Calculated properties

compound; symmetry; system; method; remark; stretching force constant between V and O (the nearest O) [eV/Å²]; stretching force constant between V and O (the 2nd to 3rd nearest O) [eV/Å²]; stretching force constant between V and O (the 4th nearest O) [eV/Å²]; stretching force constant between V and O (the 5th nearest O) [eV/Å²]; stretching force constant between V and O (the 6th nearest O) [eV/Å²]
ZnInGaO4; R3m; V on In's site, ordered model, charge +1, 1 unpaired electron; DFT-PBEsol; sensitive to a small gap between the defect's levels; 7.0; 2.6; 0.1; 1.4; 0.9